compound, space group, system, functional, result, lab value
CdZnS2, P-4m2, -, r2SCAN+rVV10, volume 22 Å³ per atom, -
HfMoO4(TeO3), #146, -, HSE, theoretical band gap 5.5 eV, -
ScTa2C2, #166, -, r²SCAN, net moment 0.0 μB per atom, -
MnO2, #10, -, r2SCAN+U, density 4.72 g/cm³, MnO2 (phase not stated): density = 5 g/cm³ (298 K)
Bi2Ge2Po2Te3, #156, -, r2SCAN+D4, exfoliation energy 18.9 meV/Å², -
RbNaCdTe2, #66, -, HSEsol, volume 35 Å³ per atom, -
KAu2Al2, #139, no spin, r²SCAN, shear modulus 18 GPa; Young's modulus 49 GPa, -
LuF3, #148, -, DD-r2SCANH with spin-orbit coupling, theoretical band gap 12.7 eV, -
Cs2Cu2TiSe4, #132, -, GGA-PBE, net moment 0.0 μB per atom, -
NaF2, #139, -, HSE, theoretical band gap 3.5 eV, -
Li3Sc(BO3)2, #14, -, HSE, theoretical least direct gap 6.75 eV, -
Ca2TiO4, #139, -, r2SCAN+rVV10, density 3.71 g/cm³; energy above competing phases 43 meV/atom; cohesive energy 6.37 eV/atom, -